DFT results

Crystal & Symmetry & Theory & Intensity reflection coefficient at 450 nm [%] & Intensity reflection coefficient at 550 nm [%] & Intensity reflection coefficient at 633 nm [%] & Intensity reflection coefficient at 650 nm [%] \\
\hline
orthorhombic Cu2HgGeTe2Se2 & Fmm2 & r²SCAN+rVV10 & 32 & 32 & 32 & 32 \\
hexagonal Ti5PtSb3 & P6_3/mcm & r2SCAN & 42 & 49 & 51 & 53 \\
tetragonal ordered Mg2.5Zn0.5In2 & P4/mmm & r2SCAN & 81 & 86 & 81 & 80 \\
tetragonal Sr2Ir4InSn3 & P-4m2 & r2SCAN & 50 & 56 & 56 & 57 \\
tetragonal FeCoZnGe & I-4m2 & r2SCAN & 46 & 50 & 54 & 55 \\
tetragonal ScRh4Sn3 & I4/mmm & r2SCAN & 46 & 46 & 49 & 49 \\
tetragonal MgNb2Ni9 & P4/mmm & r2SCAN & 65 & 64 & 65 & 65 \\
orthorhombic Y3NiAl & Pnma & r2SCAN & 54 & 55 & 54 & 54 \\
orthorhombic Y6Pd5Zn & Cmmm & r2SCAN & 31 & 45 & 54 & 55 \\
tetragonal Y2NiRh3Ga4 & P-4m2 & r2SCAN & 55 & 55 & 56 & 57 \\
tetragonal Zr2WSi2 & P4/mbm & r2SCAN & 47 & 50 & 51 & 52 \\
Zr3Co2RuGa3 & P-62m & r2SCAN & 51 & 52 & 52 & 52 \\
cubic Y4Rh7Sn6 & Im-3m & r2SCAN & 51 & 50 & 58 & 58 \\
tetragonal Ba2Al2Sn5 & P4/mmm & r2SCAN & 64 & 69 & 72 & 72 \\
tetragonal CsAgPb2Cl7 & I-4m2 & r²SCAN+rVV10 & 11 & 10 & 9 & 9 \\
ZrCu2As2 & P-3m1 & r2SCAN & 49 & 47 & 44 & 44 \\
orthorhombic CuAuZn2 & Pmmn & r2SCAN & 43 & 79 & 84 & 85 \\
hexagonal BaNi5 & P6/mmm & r2SCAN & 53 & 57 & 60 & 61 \\
HfTiMoNi & F-43m & r2SCAN & 51 & 54 & 60 & 60 \\
LaPtP & I41md & r2SCAN & 39 & 38 & 37 & 37 \\
La6Cu5Au & Immm & r2SCAN & 48 & 53 & 51 & 52 \\
tetragonal La2ScPd2 & P4/mbm & r2SCAN & 49 & 51 & 51 & 52 \\
Hf4GeC2Bi & P-6m2 & r2SCAN & 50 & 53 & 52 & 52 \\
A15 V3Ir & - & r2SCAN & 63 & 65 & 66 & 67 \\
Y3RuIn3Ge2 & P-62m & r2SCAN & 55 & 46 & 47 & 48 \\
ScGa6Al2 & P21/c & r2SCAN & 71 & 73 & 75 & 75 \\
orthorhombic Pd3Cu2Au3 & Immm & r2SCAN & 54 & 58 & 62 & 62 \\
orthorhombic Ag2Au5Ga & Pbam & r2SCAN & 61 & 74 & 79 & 80 \\
monoclinic Pd2Pt3Cu & C2/c & r2SCAN & 69 & 73 & 76 & 76 \\
Y6InSi2Se3 & C2/m & r²SCAN+rVV10 & 33 & 37 & 40 & 40 \\
trigonal ScZrZn2Ga2 & P-3m1 & r2SCAN & 43 & 48 & 50 & 50 \\
KB6 & Pm-3m & r2SCAN & 10 & 0.0 & 68 & 73 \\